| Crystal | Space group | Case | Functional | Remark | Result | experiment |
|---|---|---|---|---|---|---|
| LaB6 | Pm-3m | - | RPBE+D3 | without LO-TO splitting | highest phonon wavenumber at q = 0 (without LO–TO splitting) 1273 cm-1 | highest zone-centre phonon = 1258 cm⁻¹ (A1g, highest Raman-active mode, Raman scattering) |
| In$_3$ScO$_6$ | R$\bar{3}$ | R$\bar{3}$ ordering, 12% unlike pairs | LDA | - | theoretical VBM–CBM gap 1.72 eV | - |
| PbWO$_5$ | Pm | - | r2SCAN | - | orientationally averaged effective hole mass (harmonic average) 1.933 m_0 | - |
| Cd5S3Se2 | R3m | -0.5% biaxial strain in the (11-20) plane | PBEsol | - | out-of-plane strain ε$_⊥$ for the (11$\bar{2}$0) orientation 0.561 % | - |